Simulation summary

Task: estimate the r²SCAN+rVV10 with HSE06 band edges result for W(110) on Li3PO4(110) (lithiophosphate structure).
Answer: Schottky barrier to the conduction band 4.31 eV

Q: What does HSE06 with spin–orbit coupling give for the In0.25Al0.1875Ga0.5625As–Al0.25Ga0.75As0.75Sb0.25 heterointerface grown on GaAs(001)?
A: The conduction-band edge of the second layer above that of the first layer is 0.279 eV, the valence-band edge of the first layer above that of the second layer is -0.277 eV, the theoretical energy gap of the first layer is 1.26 eV and the theoretical energy gap of the second layer is 1.27 eV.

Q: What does r²SCAN+rVV10 give for a film of Imm2 Cu2SnTe3(010) on Fd-3m CoCr2O4(110) (remark: this method failed a lab check: work of separation)?
A: The separation work is 1.06 J/m².

Task: estimate the r²SCAN+rVV10 result for a film of Pm-3m ZrIr3(111) on P6/mmm TaB2(0001).
Answer: separation work 5.81 J/m², shortest interatomic distance across the interface 2.56 angstrom and contact potential difference V_CPD -0.137 eV

Q: What does r²SCAN with HSE06 band edges give for the AlNi/a-SiO2 interface (remark: a learned potential made the glass; doubtful)?
A: The Schottky barrier to the valence band is 5.12 eV.

Q: What does r²SCAN+rVV10 give for a film of Cc Cu2GeS3(010) on Fd-3m La2Zr2O7(110)?
A: The separation work is 0.870 J/m², the shortest interatomic distance across the interface is 1.80 angstrom and the dipole potential step across the interface is 1.29 eV.

Task: estimate the r²SCAN+rVV10 with HSE06 band edges result for P4_2/mnm V8N(100)/P4_2/mnm MgH2(100) (remark: this method failed a lab check: a barrier's change between two metals on one substrate).
Answer: Schottky barrier to the conduction band 1.16 eV and Schottky barrier to the valence band 3.72 eV

Task: estimate the r²SCAN+rVV10 with HSE06 band edges result for Fm-3m YSe(100) on F-43m InSb(100) (remark: this method failed a lab check: a barrier's change between two metals on one substrate).
Answer: Schottky barrier to the conduction band -0.104 eV and Schottky barrier to the valence band 0.192 eV

Q: What does r2SCAN meta-GGA give for L10 AgAu [P4/mmm]?
A: The D_calc is 14.58 g/cm³, the energy above the convex hull of competing phases is -6 meV per atom, the energy of cohesion is 3.22 eV atom⁻¹ and the DOS at E_F is 0.26 per eV per atom.

Q: What does r²SCAN+rVV10 give for a film of P-3m1 Sb2Te(0001) on F-43m SiGe(110) (remark: this method failed a lab check: work of separation)?
A: The separation work is 1.01 J/m².

Task: estimate the r²SCAN+rVV10 with HSE06 band edges result for P4mm PbTiO3(100) on R-3m Al4C3(0001).
Answer: valence-band edge of the film above that of the substrate -1.70 eV and conduction-band edge of the film above that of the substrate -0.985 eV

Q: What does r²SCAN+rVV10 give for a film of Fm-3m PbTe(110) on Pnma GdScO3(100), fit 2?
A: The separation work is 0.645 J/m², the shortest interatomic distance across the interface is 2.41 angstrom and the dipole potential step across the interface is 0.436 eV.

Q: What does r²SCAN+rVV10 give for Pm-3m ScRh3(110) on R-3m NaYS2(10-14), fit 2?
A: The shortest interatomic distance across the interface is 2.30 angstrom and the dipole potential step across the interface is 0.902 eV.

Task: estimate the r²SCAN+rVV10 result for I4/mmm K2HgO2(001) on Fd-3m Ge(100), fit 3.
Answer: separation work 0.422 J/m², shortest interatomic distance across the interface 1.87 angstrom and dipole potential step across the interface -2.70 eV

Q: What does r2SCAN meta-GGA give for the Cu3Al/a-Al2O3 interface (remark: a learned potential made the glass; this method failed a lab check: effective work function on HfO₂)?
A: The EWF is 4.13 eV.

Task: estimate the r²SCAN+rVV10 result for P-3m1 La2O3(0001) on Fm-3m Mg2Si(111).
Answer: separation work 0.906 J/m², shortest interatomic distance across the interface 2.02 angstrom and dipole potential step across the interface -0.399 eV

Task: estimate the a dielectric-dependent hybrid with spin–orbit coupling result for the KTaxSb1−xO3 (x = 0.75)–KNbO3 heterointerface grown on PrScO3(001) (remark: this method failed a lab check: barrier for electrons).
Answer: conduction-band edge of the second layer above that of the first layer -0.826 eV

Task: estimate the r²SCAN+rVV10 result for a film of Fm-3m Cu(111) on R-3 CaPtF6(01-12), fit 2 (remark: this method failed a lab check: work of separation).
Answer: separation work 0.951 J/m²

Task: estimate the r²SCAN+rVV10 result for the YSe3 bilayer (remark: this method failed a lab check: work of separation).
Answer: interfacial work of separation 0.368 J/m²

Task: estimate the r2SCAN meta-GGA result for Mg2Sn2Sb3N [C2].
Answer: D_calc 4.99 g/cm³, energy above the convex hull of competing phases 178 meV per atom and energy of cohesion 2.98 eV atom⁻¹

Task: estimate the r²SCAN+rVV10 result for the 1L Bi2Se3/Sb(0001) interface.
Answer: unrelaxed interfacial cleavage energy 0.263 J/m², interfacial spacing 3.25 angstrom, contact work function 4.23 eV and ΔE_vac on adding the sheet 0.445 eV

Task: estimate the r2SCAN meta-GGA result for HfGe2 [Cmcm].
Answer: net spin moment 0.00 Bohr magnetons per atom

Q: What does r²SCAN+rVV10 give for a TiN(001) coating on Al2O3(11−20) (corundum structure)?
A: The interfacial separation is 2.06 angstrom.

Q: What does HSE06 with spin–orbit coupling give for Si0.71875Ge0.28125/Si0.6875Ge0.3125 on Si(001)?
A: The conduction-band edge of the second layer above that of the first layer is 0.0126 eV, the valence-band edge of the first layer above that of the second layer is -0.0317 eV, the theoretical energy gap of the first layer is 0.915 eV and the theoretical energy gap of the second layer is 0.896 eV.

Task: estimate the r²SCAN+rVV10 result for a film of F-43m CdTe(110) on F-43m ScAuSn(110).
Answer: separation work 1.52 J/m², shortest interatomic distance across the interface 2.75 angstrom and dipole potential step across the interface -0.209 eV

Task: estimate the r²SCAN+rVV10 result for a film of Fm-3m Ag(100) on P-3m1 Pr2O2S(0001).
Answer: shortest interatomic distance across the interface 2.40 angstrom and dipole potential step across the interface 0.920 eV

Q: What does r²SCAN+rVV10 give for a film of Pm-3m TbZn(111) on P6_3/mmc AuSn(0001)?
A: The shortest interatomic distance across the interface is 2.58 angstrom.

Q: What does r²SCAN+rVV10 give for a film of Fm-3m Au(100) on Pnma SrHfO3(010) (remark: this method failed a lab check: work of separation)?
A: The separation work is 1.17 J/m².

Q: What does r²SCAN+rVV10 with HSE06 band edges give for the Cccm SrGa2Te4(110)/Fd-3m Si(111) heterojunction, fit 2?
A: The valence-band edge of the film above that of the substrate is -0.638 eV and the conduction-band edge of the film above that of the substrate is -0.907 eV.

Task: estimate the r²SCAN+rVV10 result for a film of Fm-3m Ca(100) on P6_3/mmc CaIn2P2(10-12), fit 4.
Answer: shortest interatomic distance across the interface 2.78 angstrom and dipole potential step across the interface -1.48 eV

Task: estimate the r²SCAN+rVV10 result for a film of Fm-3m Al(100) on Fm-3m InTe(100).
Answer: separation work 0.809 J/m², shortest interatomic distance across the interface 2.80 angstrom and contact potential difference V_CPD -0.113 eV

Q: What does r²SCAN+rVV10 with HSE06 band edges give for the Pnma GdGaO3(001)/Fm-3m PoO2(110) heterojunction (remark: 4f levels left out)?
A: The valence-band edge of the film above that of the substrate is -0.402 eV and the conduction-band edge of the film above that of the substrate is 3.25 eV.